First-principles data

Calculations on orthorhombic Ru₃MoLi₄P₄ (space group Amm2) with PBE yield a cell volume per atom of 15.6 Å³ per atom.
With PBE, we obtain for hexagonal Sn₃Ge₃N₈ (space group P6̄) ((0001) plane strained biaxially by +2%) a lattice parameter a of 8.682 Å, a unit cell dimension c of 3.257 Å, a ρ of 5.359 g/cm³, an average nearest-neighbor distance ⟨d_NN⟩ of 1.927 Å, a minimum first-shell coordination distance d_min of Sn of 2.027 Å and a longest Sn–X distance (X = first-shell neighbor) of 2.109 Å.
With LDA, we obtain for rhombohedral GaInPAs (space group R3m) ((0001) plane strained biaxially by +1.5%) a lattice strain Δd/d_0 of the (0001) planes of -0.809 %.
Calculations on Pb2TiZrO6 (space group P4/mmm) with PBEsol yield a calculated minimum vertical band gap of 1.614 eV.
With PBEsol, we obtain for tetragonal HgCdS₂ (space group P4̄m2) (remark: doubtful: the gap is so narrow that the bands may be inverted) a hole conductivity effective mass (directional harmonic mean) of 0.089 m₀.
With LDA, we obtain for Ag2Cu3Se4 (space group P-43m) a cell volume per atom of 21.0 Å³ per atom.
With SCAN, we obtain for Cd2AlO4 (space group Fd-3m) (remark: doubtful: it includes the strain energy of another functional's geometry) an E_form of -1.71 eV atom⁻¹.
Calculations on tetragonal TiHf₃O₈ (space group I4̄2m) with PBE yield an ε_s of 45.3.
With PBEsol, we obtain for NbCo2 (space group Fd-3m) a ρ of 9.581 g/cm³, an average nearest-neighbor distance ⟨d_NN⟩ of 2.481 Å, a lattice parameter a of 6.636 Å and a mean Nb-site bond distance (CN = 16) of 2.782 Å. When it is measured, a = 6.773 Å (C15, 298 K).
Calculations on half-Heusler TiNiGe (space group F-43m) with LDA yield a single-crystal elastic constant C44 of 97.40 GPa, a ν (Hill average) of 0.268, a longitudinal wave velocity of the polycrystalline aggregate of 6.453 km/s, a speed of sound (shear waves, polycrystal) of 3.631 km/s and a Debye temperature from elastic constants of 495.9 K.
Calculations on tetragonal Be₂NaGe₂ (space group P4/nmm) with SCAN (remark: doubtful) yield an average DOS within approximately ±0.2 eV of the Fermi level of 0.241 states/eV per atom.
With RPBE, we obtain for orthorhombic Zn₅SSe₃Te (space group Imm2) ((001) plane strained biaxially by -0.8%) a cell volume per atom of 25.7 Å³ per atom.
Calculations on In2GeSiO7 (space group Cm) with SevenNet-0 (machine-learned potential) yield a cell volume per atom of 12.9 Å³ per atom.
Calculations on HfAu2 (space group I4/mmm) (at 8 GPa) with PBEsol (remark: without LO-TO splitting) yield a highest phonon wavenumber at q = 0 (without LO–TO splitting) of 163 cm⁻¹.
With PBEsol, we obtain for monoclinic MnCdTe₂ (space group Cm) ((001) plane strained biaxially by -0.75%) a net spin moment of 0.00 μ_B/atom.
Calculations on tetragonal HfSiZr₂O₈ (space group I4̄2m) with PBEsol yield a cell volume per atom of 10.5 Å³ per atom.